{"compound": "ScRh4In3", "space_group": "Pmmm", "system": "uniaxial [010] strain of +1.5%", "method": "r2SCAN", "volume per atom [Å³ per atom]": 16.6}
{"compound": "ordered IrSbTe0.25S0.75", "space_group": "R3", "system": "fixed Ir4Bi4TeS3 cell", "method": "HSE06", "calculated energy band gap [eV]": 1.64}
{"compound": "Ag3Hg2In3Se8", "space_group": "P-4", "method": "PBEsol", "volume per atom [Å³ per atom]": 27.7}
{"compound": "Ru4Au5", "space_group": "I4/mmm", "method": "PBEsol", "electronic density of states near the Fermi level (within about 0.2 eV) [states/eV per atom]": 1.061, "Voigt–Reuss–Hill shear modulus [GPa]": 77.23, "VRH-averaged elastic modulus E [GPa]": 207.6, "second-order elastic constant C11 [GPa]": 298.5, "second-order elastic constant C12 [GPa]": 159.5, "second-order elastic constant C13 [GPa]": 188.2}
{"compound": "MAX-phase Cr2AlC", "method": "r2SCAN", "ΔH_f [eV/atom]": -0.10}
{"compound": "ordered Ge0.5Sn0.5O2", "space_group": "C2", "method": "GW (G₀W₀@PBE)", "calculated energy band gap [eV]": 4.90}
{"compound": "Cr11Si5", "space_group": "Pm-3m", "method": "r²SCAN+rVV10", "remark": "doubtful", "volume per atom [Å³ per atom]": 11.8}
{"compound": "Y2PbC", "space_group": "P6_3/mmc", "method": "r2SCAN", "ΔH_f [eV/atom]": -0.71}
{"compound": "Au5NiAs", "space_group": "P4/mmm", "method": "LDA", "volume per atom [Å³ per atom]": 16.9}
{"compound": "ScNb2O6", "space_group": "P2_1", "method": "r2SCAN", "shortest center-to-vertex distance in the Nb coordination polyhedron [Å]": 1.928, "longest center-to-vertex distance in the Nb coordination polyhedron [Å]": 2.085}
{"compound": "Sr4AuHg3", "space_group": "Pmm2", "method": "SevenNet-0 (machine-learned potential)", "Voigt–Reuss–Hill shear modulus [GPa]": 9.88, "VRH-averaged elastic modulus E [GPa]": 26.60, "Voigt-Reuss-Hill Poisson ratio ν_VRH": 0.346, "speed of sound (longitudinal, polycrystalline) [km s⁻¹]": 2.434, "v_t (polycrystal) [km s⁻¹]": 1.182, "elastic-constant Debye temperature T_D [K]": 122.4}
{"compound": "Sc4In3Te", "space_group": "Cmmm", "method": "vdW-DF-cx", "calculated energy band gap [eV]": 0.00}
{"compound": "ordered Cd0.375Hg0.625S0.875Se0.125", "space_group": "P3m1", "method": "PBEsol", "ΔH_f [eV/atom]": -0.34}
{"compound": "weberite Na2NiCrF7", "method": "PBEsol", "magnetization M [μ_B/atom]": 0.45}
{"compound": "ordered PtTe0.75Se1.25", "space_group": "Pm", "method": "MS-B86bl", "electronic density of states near the Fermi level (within about 0.4 eV) [states/eV per atom]": 0.362}
{"compound": "WN", "space_group": "P6_3/mmc", "system": "fixed NbN cell", "method": "PBEsol", "electronic density of states near the Fermi level (within about 0.2 eV) [states/eV per atom]": 0.519}
{"compound": "CsMg3CdP3", "space_group": "Pmm2", "method": "PET-OMat-S (machine-learned potential)", "Voigt–Reuss–Hill shear modulus [GPa]": 17.11, "VRH-averaged elastic modulus E [GPa]": 42.70, "Voigt-Reuss-Hill Poisson ratio ν_VRH": 0.247, "speed of sound (longitudinal, polycrystalline) [km s⁻¹]": 3.936, "v_t (polycrystal) [km s⁻¹]": 2.280, "elastic-constant Debye temperature T_D [K]": 254.6}
{"compound": "ordered BaZn0.5Hg0.5O2", "space_group": "P2/m", "method": "PBEsol", "elastic-constant Debye temperature T_D [K]": 176.7}
{"compound": "Pb2TcO4", "space_group": "I4/mmm", "method": "r²SCAN+rVV10", "reflectance (589 nm) [%]": 26.75, "n(589 nm)": 2.825, "extinction coefficient at 589 nm": 0.893, "n(193 nm)": 1.974, "extinction coefficient at 193 nm": 1.956}
{"compound": "L12 Ni3Ge", "experiment": "formation enthalpy = -117 kJ/mol", "method": "MS2", "ΔH_f [eV/atom]": -0.32}
{"compound": "double perovskite MgLa2GeO6", "system": "(0001)-plane biaxial strain: -3%, cell clamped out of plane", "method": "WC", "calculated energy band gap [eV]": 4.30}
{"compound": "gamma′-Ni3Al", "space_group": "Pm-3m", "experiment": "saturation moment per atom = 0.0575 μB (L12)", "method": "AM05", "magnetization M [μ_B/atom]": 0.17}
{"compound": "Cd3Mg3TeS3Se2", "space_group": "Cm", "method": "revM06", "calculated minimum direct energy gap [eV]": 3.501}
{"compound": "LaAlBi2", "space_group": "P6/mmm", "method": "PBEsol", "remark": "doubtful", "electronic density of states near the Fermi level (within about 0.4 eV) [states/eV per atom]": 0.288}